Calculated properties

Langmuir–Hinshelwood reaction between C₆H₆* and O* giving cyclo[CCHCHCHCHCH]* and OH* on Mo(321) by r2SCAN+rVV10//rev-vdW-DF2 (remark: the same calculation in rev-vdW-DF2 missed its lab check) → E_act vs. separately adsorbed reactants 1.47 eV
Ti(CH₃)₂ + H → Ti(CH₃) + CH₄ reaction with all species adsorbed on N/Ti-terminated TiN(100) by rev-vdW-DF2 (remark: this method missed its lab check; a lower minimum lies just before the saddle; only an estimate, as no saddle converged) → E_act vs. separately adsorbed reactants 0.46 eV
conversion of Al(N(CH₃)₂)3* and Ti(CH₃)Cl₃* to Al(N(CH₃)₂)3Cl* and Ti(CH₃)Cl₂* on aluminum-terminated γ-TiAl(110) by rev-vdW-DF2 (remark: this method missed its lab check) → E_act vs. separately adsorbed reactants 1.17 eV
the reaction Rh(C2H4)2(Cp)* + O* → Rh(cyclo[CCHCHCHCH])(C2H4)2* + OH* on Rh(111) precovered with 5.1 O per nm², 1.57 nm² cell by RPBE//rev-vdW-DF2 → E_act vs. separately adsorbed reactants 1.17 eV
reaction HI* + O* → OH* + I* on Al-terminated θ-CuAl2(001) by optB88-vdW//rev-vdW-DF2 (remark: the same calculation in rev-vdW-DF2 missed its lab check) → E_act vs. separately adsorbed reactants 0.13 eV
AlH(CH₃)₂F + TiF₃ → Ti(CH₃)F₃ + AlH(CH₃)F reaction with all species adsorbed on Al-terminated Al₃Ti(110) by optB88-vdW//rev-vdW-DF2 (remark: the same calculation in rev-vdW-DF2 missed its lab check) → E_act vs. separately adsorbed reactants 0.46 eV
elementary step CHC(CH)O* + O* → CHC(C)O* + OH* on Ru(101̄5) by RPBE//rev-vdW-DF2 → E_act vs. separately adsorbed reactants 1.73 eV
the reaction MoBr4* + H* → MoBr3* + HBr* on Si-terminated tetragonal MoSi2(112) by r2SCAN+rVV10//rev-vdW-DF2 (remark: the same calculation in rev-vdW-DF2 missed its lab check; only an estimate, as no saddle converged; further bonds break past the saddle) → E_act vs. separately adsorbed reactants 1.77 eV
reaction Ir(chd)* + O* → Ir(cyclo[CH2CHCHCHCHCH])* + OH* on Ir(211), chd: 1,3-cyclohexadiene by optB88-vdW//rev-vdW-DF2 (remark: the same calculation in rev-vdW-DF2 missed its lab check) → E_act vs. separately adsorbed reactants 1.40 eV
bimolecular surface reaction of AlH₃Br and WBr₄ adsorbates to WHBr₄ and AlH₂Br adsorbates on the (110) face of tungsten by optB88-vdW//rev-vdW-DF2 (remark: the same calculation in rev-vdW-DF2 missed its lab check; the path may rise further; only an estimate, as no saddle converged; a reactant or product has no intact minimum) → E_act vs. separately adsorbed reactants 0.64 eV
TaI₅ + AlI₂ → TaI₄ + AlI₃ reaction with all species adsorbed on Al-terminated Al₃Ta(110) by r2SCAN+rVV10//rev-vdW-DF2 (remark: the same calculation in rev-vdW-DF2 missed its lab check) → E_act vs. separately adsorbed reactants 0.00 eV
WF₆ + SiI₃ → WF₅ + SiFI₃ reaction with all species adsorbed on the Si-terminated (112) surface of the tetragonal phase of WSi₂ by rev-vdW-DF2 (remark: this method missed its lab check; DFT didn't follow the whole path; further bonds break past the saddle) → E_act vs. separately adsorbed reactants 0.87 eV